Computed values

Within AM05, Ti3Mg5 (Pmmm) is found to have a net moment of 0.19 μB/atom.

orthorhombic CuGeO3 (Pmma) (+0.5% biaxial strain in the (001) plane) was studied in optB86b-vdW+U (remark: not the ground state), where its net moment equals 0.20 μB/atom.

Within hybrid DFT (HSE06), FeSrCs2O6 (Fm-3m, No. 225) (remark: not the ground state) is found to have a net moment of 0.60 μB/atom.

Within hybrid DFT (HSE06), MnRh2Al (Fm-3m) is found to have a net moment of 1.18 μB/atom.